Simulation summary

Formula; Space group; Case; Functional; RPBE reaction energy for formation from the competing phases [meV/atom]
Y₅PdTe₄; R3̄m; compare: mixture; RPBE against the same mixture; 40
Ca₂Sn₅Sb; P4/mmm; compare: mixture; RPBE against the same mixture; 55
BaSn₃; P6₃/mmc; compare: mixture; RPBE against the same mixture; -9
Y₆B₇F₆; Amm2; compare: mixture; RPBE against the same mixture; 62
NiCu₅Al₆; P3̄m1; compare: mixture; RPBE against the same mixture; 53
BaMo₃Te₃; P6₃/m; compare: mixture; RPBE against the same mixture; 100
Na2CaSiO4; P213; compare: mixture; RPBE against the same mixture; 66
RbKSn4; F-43m; compare: mixture; RPBE against the same mixture; 91
NaZnNi₂O₄; C2/m; compare: mixture; RPBE against the same mixture; 61
BaAl₂TeI₆; P1; compare: mixture; RPBE against the same mixture; 0.0
half-Heusler TiPdSb; -; compare: mixture; RPBE against the same mixture; 97
K₂Nb₂Si₃O₁₂; P2₁3; compare: mixture; RPBE against the same mixture; 20
Fe₂RuAl; F4̄3m; compare: mixture; RPBE against the same mixture; 98
CaSn3; Pm-3m; compare: mixture; RPBE against the same mixture; -12
fluorite-type copper dialuminide; -; compare: mixture; RPBE against the same mixture; -47
K₂CuAuI₄; Fmm2; compare: mixture; RPBE against the same mixture; -7
LiCo2Ge; Fm-3m; compare: mixture; RPBE against the same mixture; 48
YCu₂In; P6₃/mmc; compare: mixture; RPBE against the same mixture; 29
Li₈Ca₃MgF₁₆; P4/nmm; compare: mixture; RPBE against the same mixture; 21
K₃CuMo₂O₈; C2/c; compare: mixture; RPBE against the same mixture; -11
tricobalt boride; Pnma; compare: mixture; RPBE against the same mixture; 16